Calculated properties

Within rev-vdW-DF2, S-site Au in free-standing 1T-HfS2 single layer (remark: a shallow level, mostly set by the cell's size; depends on the cell's size; such values missed their lab check) is found to have a (0/+) charge transition level above the VBM of 1.02 eV, a (0/+) charge transition level below the CBM of 0.21 eV and a vacuum-referenced (+1/0) charge transition level of -5.50 eV.
Within G0W0@r²SCAN + r²SCAN relaxation energies, the point defect As_i in sapphire (aluminium oxide) (remark: a lower state may be missing; the guest may have taken a host atom's site; the host's gap may be too narrow; not converged with the cell's size; not checked against measurements) is found to have a (3-/-) charge transition level above the VBM of 6.77 eV.
The point defect Ta_i in GaN (gallium(III) nitride) was studied in G0W0@r²SCAN + r²SCAN relaxation energies (remark: a lower state may be missing; spin-orbit coupling matters here, and is left out; less sure for a partly filled d or f shell; an unsure finite-size correction; a charge may not be stable; the host's gap may be too narrow; the guest may have taken a host atom's site; not converged with the cell's size; not checked against measurements), where its (4+/5+) charge transition level above the VBM equals 0.66 eV and its (3+/4+) charge transition level above the VBM equals 0.78 eV.
a vacancy of Mo in free-standing monolayer 2H-MoS2 was studied in rev-vdW-DF2 (remark: such values missed their lab check), where its (2-/-) charge transition level above the VBM equals 1.88 eV, its (2-/-) charge transition level below the CBM equals -0.15 eV and its vacuum-referenced (-1/-2) charge transition level equals -4.28 eV.
intralayer Se_i in freestanding 1L-WSe2 (2H, biaxial strain ε = +4%) was studied in dielectric-dependent range-separated hybrid r²SCAN (remark: the same atoms are lower as another defect; such values missed their lab check), where its (0/+) charge transition level above the VBM equals 0.71 eV, its (0/+) charge transition level below the CBM equals 1.25 eV, its vacuum-referenced (+1/0) charge transition level equals -5.14 eV, its (-/0) charge transition level above the VBM equals 1.83 eV, its (-/0) charge transition level below the CBM equals 0.12 eV and its vacuum-referenced (0/-1) charge transition level equals -4.02 eV.
Within r²SCAN+rVV10 + spin-orbit coupling, Co substitutional at the Te site of freestanding single-layer 2H-MoTe2 (remark: such values missed their lab check) is found to have a (0/+) charge transition level above the VBM of -0.01 eV, a (0/+) charge transition level below the CBM of 1.05 eV, a vacuum-referenced (+1/0) charge transition level of -4.96 eV, a (-/0) charge transition level above the VBM of 0.83 eV, a (-/0) charge transition level below the CBM of 0.21 eV and a vacuum-referenced (0/-1) charge transition level of -4.12 eV.
an adjacent top–bottom Se vacancy pair in free-standing monolayer 1T-SnSe2 was studied in HSE06 (remark: such values missed their lab check), where its (+/2+) charge transition level above the VBM equals 0.18 eV, its (+/2+) charge transition level below the CBM equals 1.34 eV, its vacuum-referenced (+2/+1) charge transition level equals -6.40 eV, its (0/+) charge transition level above the VBM equals 0.71 eV, its (0/+) charge transition level below the CBM equals 0.81 eV and its vacuum-referenced (+1/0) charge transition level equals -5.87 eV.
interstitial O in amorphous Ga-Zn oxide (Ga:Zn = 1:5) (mean over sites) was studied in r²SCAN (remark: a learned potential made the glass; not checked against measurements, and a related check on crystals missed), where its (2-/0) charge transition level above the VBM equals 0.40 eV.
The point defect As_i in alpha-trisilicon tetranitride was studied in DD-RSH-CAM (remark: a lower state may be missing; a charge may not be stable; this method missed its lab check), where its (2-/-) charge transition level above the VBM equals 5.68 eV, its (2-/-) charge transition level below the CBM equals 1.57 eV, its (3-/2-) charge transition level above the VBM equals 5.80 eV and its (3-/2-) charge transition level below the CBM equals 1.45 eV.
Within DD-r²SCAN, the point defect F_i in monoclinic hafnium dioxide (P2_1/c) (net magnetization 1 μB (q = 0), 0 μB (q = -1), metastable geometry for q = -1) is found to have a (-/0) charge transition level above the VBM of 2.20 eV and a (-/0) charge transition level below the CBM of 4.38 eV.
Interstitial Fe in HfZrO4 (P-1) (an ordered alloy) was studied in r²SCAN with HSE06 band edges (remark: a lower state may be missing; less sure for a partly filled d or f shell; a charge may not be stable; the carriers may be the host's own; the host's gap may be too narrow), where its (2-/-) charge transition level above the VBM equals 5.18 eV and its (2-/-) charge transition level below the CBM equals 0.20 eV.
interstitial O in amorphous In-Zn oxide (In:Zn = 1:5) (at a site where it rests at charge 0 as a peroxide ion, with O bonded to In at 2.16 Å, In at 2.21 Å, and O bonded to Zn at 1.97 Å, Zn at 2.00 Å) was studied in HSE06 (remark: a learned potential made the glass; not checked against measurements, and a related check on crystals missed; one site in one model), where its (2-/0) charge transition level above the VBM equals 1.21 eV.
Within r²SCAN with HSE06 band edges, the point defect As_O in yttrium aluminum garnet (Y3Al5O12) (remark: the host's gap may be too narrow; this method missed its lab check) is found to have a (0/+) charge transition level above the VBM of 3.57 eV, a (0/+) charge transition level below the CBM of 2.68 eV, a (-/0) charge transition level above the VBM of 4.04 eV and a (-/0) charge transition level below the CBM of 2.22 eV.
W on Ga's site in zinc-blende GaP (F-43m) was studied in DD-RSH-CAM (remark: spin-orbit coupling matters here, and is left out; less sure for a partly filled d or f shell), where its (0/+) charge transition level above the VBM equals 1.13 eV, its (0/+) charge transition level below the CBM equals 1.18 eV, its (-/0) charge transition level above the VBM equals 1.59 eV and its (-/0) charge transition level below the CBM equals 0.72 eV.
As on La's site in hexagonal La2O3 (P-3m1) was studied in r²SCAN with HSE06 band edges (remark: r2SCAN misplaces the host's 4f levels; the host's gap may be too narrow), where its (0/2+) charge transition level above the VBM equals 2.26 eV and its (0/2+) charge transition level below the CBM equals 3.02 eV.
Within r²SCAN, interstitial C in α-quartz SiO2 (P3221) (in its lowest form at each charge) (remark: not checked against measurements) is found to have a (-/0) charge transition level above the VBM of 4.71 eV, a pressure dependence of the (0/-1) level above EV, d(ET − EV)/dP of -62 meV/GPa and a shift per unit pressure of the (0/-1) trap depth measured from the conduction band edge, EC − ET of 155 meV/GPa.
Within r²SCAN, substitutional N at the O site in low-density amorphous InGaZnO4 (ρ = 5.24 g/cm³) (O site, original bond lengths 1.82 Å (Ga), 1.90 Å (Zn), 2.11 Å (In)) (remark: a learned potential made the glass; not checked against measurements, and a related check on crystals missed; one site in one model; includes a lasting rearrangement of the glass) is found to have a (-/+) charge transition level above the VBM of 0.53 eV.
Within HSE06 on r²SCAN geometries, interstitially incorporated Ca in H-containing amorphous SiBCN (8% H) (lowest-energy site per supercell, averaged over supercells) (remark: not checked against measurements; the glass is a bond-switching model; the guest binds to a flaw of the glass in some cells; a charge between them is left out, as it didn't stay on the guest) is found to have a (0/2+) charge transition level above the VBM of 0.95 eV.
NH on P's site in free-standing monolayer phosphorene was studied in r²SCAN+rVV10 + spin-orbit coupling (remark: such values missed their lab check), where its (0/+) charge transition level above the VBM equals -0.30 eV, its (0/+) charge transition level below the CBM equals 1.33 eV, its vacuum-referenced (+1/0) charge transition level equals -5.50 eV, its (-/0) charge transition level above the VBM equals 0.78 eV, its (-/0) charge transition level below the CBM equals 0.25 eV and its vacuum-referenced (0/-1) charge transition level equals -4.42 eV.
Within r²SCAN, the point defect Be_C in 4H-carborundum (P6_3mc) (C k-site, spin moment 2 μB at q = +2, 3 μB at q = +1, not the ground-state structure at q = +2 but a metastable one) (remark: it has rearranged away from the named sites; one charge is never the lowest (negative U); this method missed its lab check) is found to have a (+/2+) charge transition level above the VBM of 0.41 eV and a (+/2+) charge transition level below the CBM of 2.19 eV.
The point defect Ti_B in zincblende boron monophosphide was studied in DD-RSH-CAM (remark: less sure for a partly filled d or f shell; this method missed its lab check), where its (0/+) charge transition level above the VBM equals 1.18 eV and its (0/+) charge transition level below the CBM equals 0.77 eV.
Within r²SCAN with HSE06 band edges, the point defect Si_O in cassiterite (stannic oxide) (remark: an unsure finite-size correction; the host's gap may be too narrow; the carriers probably lie mostly on the host's atoms) is found to have a (4+/6+) charge transition level above the VBM of 1.42 eV and a (4+/6+) charge transition level below the CBM of 1.43 eV.
The point defect As_Al in zincblende aluminium phosphide was studied in HSE06, where its (+/2+) charge transition level above the VBM equals 0.96 eV, its (+/2+) charge transition level below the CBM equals 1.33 eV, its (0/+) charge transition level above the VBM equals 1.43 eV and its (0/+) charge transition level below the CBM equals 0.86 eV.
Within G0W0@r²SCAN + r²SCAN+rVV10 relaxation energies, interstitial Ni in zinc-blende InP (F-43m) (remark: a lower state may be missing; less sure for a partly filled d or f shell; not converged with the cell's size; not checked against measurements) is found to have a (0/+) charge transition level above the VBM of 0.81 eV.